Calculated properties

Calculations on the band of the Ru-N stretch of NH bonded to N and Ru (one mode per cell) at the reacting site after the step O-Ru(EtCp)* + N2H4 → O-Ru(NHNH2)* + EtCpH (earlier: Ru(EtCp)(dmpd) binds at O-H and loses dmpd as Hdmpd; dmpd = 2,4-dimethylpentadienyl) on hydroxylated (101) face of α-cristobalite SiO$_2$ with 4.9 OH nm⁻² present as single silanols (1.6 nm² cell) with r2SCAN+rVV10 (remark: the product may have lower forms; less sure, as it couples to atoms that were held) yield a relative contribution of the named vibration to the band of 67 %.